Simulation summary

hexagonal MoS2(0001)/SiO2(101) [P41212] stack by r2SCAN+rVV10 with HSE06 band edges -> valence band step from SiO2 to MoS2 3.66 eV, conduction band step from SiO2 to MoS2 -2.45 eV
Pnma CaMnO3(010) on Pbca HfO2(010) by r2SCAN+rVV10 with HSE06 band edges -> valence band step from HfO2 to CaMnO3 0.578 eV, conduction band step from HfO2 to CaMnO3 -3.52 eV